First-principles data

Q: What does DFT-PBE give for orthorhombic W2MoO9 (space group Cmmm, orthorhombic) ((010)-plane biaxial strain: +2%)?
A: The distance from tungsten to the furthest atom in its first coordination sphere is 1.953 Å and the (010) out-of-plane strain is -0.628 %.

Q: What does rVV10 give for orthorhombic ordered W0.25Mo0.75Te2 (space group Imm2, orthorhombic) ((010)-plane biaxial strain: -1.6%)?
A: The distance from tungsten to the furthest atom in its first coordination sphere is 2.759 Å and the (010) out-of-plane strain is 0.953 %.

Q: What does DFT-r2SCAN give for orthorhombic ordered W0.375Mo0.625 (space group Cmm2, orthorhombic) (uniaxially strained by +2.4% along [100])?
A: The distance from tungsten to the furthest atom in its first coordination sphere is 2.755 Å and the average transverse strain is -0.637 %.

Task: estimate the DFT-PBEsol result for monoclinic HfWO5 (space group Pm, monoclinic) ((010)-plane biaxial strain: -2%) (remark: doubtful).
Answer: distance from tungsten to the furthest atom in its first coordination sphere 2.013 Å

Task: estimate the DFT-PBEsol result for orthorhombic W3Ni2Al4 (space group C222, orthorhombic) (P = 7.5 GPa).
Answer: distance from tungsten to the furthest atom in its first coordination sphere 3.082 Å and volume strain εV -3.568 %

Task: estimate the DFT-PBE result for orthorhombic NbWO4 (space group Cmmm, orthorhombic) ((001)-plane biaxial strain: +2.4%).
Answer: distance from tungsten to the furthest atom in its first coordination sphere 2.066 Å and (001) out-of-plane strain -1.578 %

Q: What does PBE+D3(BJ) give for monoclinic ordered WSe1.25Te0.75 (space group Cm, monoclinic) ((100)-plane biaxial strain: +0.8%)?
A: The distance from tungsten to the furthest atom in its first coordination sphere is 2.729 Å and the (100) out-of-plane strain is -0.333 %.

Task: estimate the DFT-r2SCAN result for orthorhombic W2Mo (space group Fmmm, orthorhombic) (uniaxially strained by +0.75% along [010]).
Answer: distance from tungsten to the furthest atom in its first coordination sphere 2.753 Å and average transverse strain -0.204 %

Task: estimate the DFT-r2SCAN result for orthorhombic WMoC (space group Pnc2, orthorhombic) (uniaxially strained by +3% along [100]).
Answer: distance from tungsten to the furthest atom in its first coordination sphere 2.131 Å and average transverse strain -0.819 %

Q: What does rev-vdW-DF2 give for WMoO6 (space group Amm2)?
A: The distance from tungsten to the furthest atom in its first coordination sphere is 1.946 Å.

Task: estimate the PBE+D3(BJ) result for orthorhombic ordered W0.25Mo0.75S2 (space group Pmm2, orthorhombic) ((010)-plane biaxial strain: +3%).
Answer: distance from tungsten to the furthest atom in its first coordination sphere 2.425 Å and (010) out-of-plane strain -0.963 %

Task: estimate the DFT-PBE result for orthorhombic WTiO4 (space group Cmmm, orthorhombic) ((010)-plane biaxial strain: -1%).
Answer: distance from tungsten to the furthest atom in its first coordination sphere 2.034 Å and (010) out-of-plane strain 0.433 %

Task: estimate the DFT-PBEsol result for W2Nb3 (space group Fmmm).
Answer: distance from tungsten to the furthest atom in its first coordination sphere 3.205 Å

Task: estimate the DFT-PBEsol result for orthorhombic ordered W0.5Mo0.5 (space group Pmm2, orthorhombic) (uniaxially strained by +1.2% along [010]).
Answer: distance from tungsten to the furthest atom in its first coordination sphere 2.745 Å and average transverse strain -0.365 %

Task: estimate the DFT-PBE result for orthorhombic NbW2Mo (space group Imm2, orthorhombic).
Answer: distance from tungsten to the furthest atom in its first coordination sphere 2.797 Å

Q: What does DFT-PBE give for orthorhombic TiWO5 (space group Amm2, orthorhombic) ((010)-plane biaxial strain: -1.2%)?
A: The distance from tungsten to the furthest atom in its first coordination sphere is 2.005 Å and the (010) out-of-plane strain is 0.640 %.

Q: What does DFT-PBEsol give for orthorhombic NbW2Mo2 (space group Fmm2, orthorhombic) ((001)-plane biaxial strain: -0.75%)?
A: The distance from tungsten to the furthest atom in its first coordination sphere is 3.212 Å and the (001) out-of-plane strain is 0.695 %.

Task: estimate the DFT-PBE result for orthorhombic SnWO5 (space group Pmc2_1, orthorhombic) ((100)-plane biaxial strain: +1.6%).
Answer: distance from tungsten to the furthest atom in its first coordination sphere 1.888 Å and (100) out-of-plane strain 0.008 %

Q: What does DFT-PBE give for WTiC (space group Pna21) (+0.75% biaxial strain in the (001) plane)?
A: The distance from tungsten to the furthest atom in its first coordination sphere is 2.135 Å and the (001) out-of-plane strain is -0.554 %.

Q: What does DFT-r2SCAN give for monoclinic ordered W0.8Mo0.2N (space group Cm, monoclinic) (P = 4 GPa)?
A: The distance from tungsten to the furthest atom in its first coordination sphere is 2.205 Å and the volume strain εV is -1.016 %.

Q: What does DFT-PBE give for ZrW2TiSi4 (space group Pm) (+0.75% biaxial strain in the (001) plane)?
A: The distance from tungsten to the furthest atom in its first coordination sphere is 2.703 Å and the (001) out-of-plane strain is -0.744 %.

Task: estimate the DFT-PBEsol result for orthorhombic Hf2W (space group Cmmm, orthorhombic).
Answer: distance from tungsten to the furthest atom in its first coordination sphere 2.639 Å

Q: What does DFT-PBEsol give for orthorhombic W6Mo (space group Fmmm, orthorhombic) ((010)-plane biaxial strain: -1%)?
A: The distance from tungsten to the furthest atom in its first coordination sphere is 2.737 Å and the (010) out-of-plane strain is 0.851 %.

Task: estimate the DFT-PBEsol result for TaNbW2 (space group P2/m) (-1% biaxial strain in the (001) plane).
Answer: distance from tungsten to the furthest atom in its first coordination sphere 2.813 Å and (001) out-of-plane strain 1.244 %

Task: estimate the DFT (LDA) result for WGeSi (space group Cmcm) (+1.6% uniaxial strain along [100]).
Answer: distance from tungsten to the furthest atom in its first coordination sphere 2.704 Å and average transverse strain -0.216 %

Task: estimate the PBE+D3(BJ) result for orthorhombic ordered W0.75Mo0.25S2 (space group Imm2, orthorhombic) (uniaxially strained by +2% along [100]).
Answer: distance from tungsten to the furthest atom in its first coordination sphere 2.418 Å and average transverse strain -0.349 %

Task: estimate the DFT-PBEsol result for orthorhombic ordered WGe0.5Si1.5 (space group Amm2, orthorhombic) ((100)-plane biaxial strain: +3%).
Answer: distance from tungsten to the furthest atom in its first coordination sphere 2.812 Å and (100) out-of-plane strain -1.048 %

Q: What does DFT-PBEsol give for orthorhombic W2AlN3 (space group Immm, orthorhombic) (P = 4 GPa)?
A: The distance from tungsten to the furthest atom in its first coordination sphere is 2.255 Å and the volume strain εV is -1.119 %.

Task: estimate the DFT-PBEsol result for orthorhombic Ti2W5 (space group Fmmm, orthorhombic) (uniaxially strained by -0.75% along [001]).
Answer: distance from tungsten to the furthest atom in its first coordination sphere 2.745 Å and average transverse strain 0.225 %

Q: What does DFT-PBE give for orthorhombic W3Mo4 (space group Fmmm, orthorhombic) ((001)-plane biaxial strain: -1.6%)?
A: The distance from tungsten to the furthest atom in its first coordination sphere is 2.771 Å and the (001) out-of-plane strain is 1.437 %.

Q: What does PBE+D3(BJ) give for WMoSe4 (space group Pmma) (+1% biaxial strain in the (100) plane)?
A: The distance from tungsten to the furthest atom in its first coordination sphere is 2.540 Å and the (100) out-of-plane strain is -0.384 %.

Q: What does PBE+D3(BJ) give for monoclinic ordered WS1.5Se0.5 (space group Cm, monoclinic) (P = 4 GPa)?
A: The distance from tungsten to the furthest atom in its first coordination sphere is 2.516 Å and the volume strain εV is -5.883 %.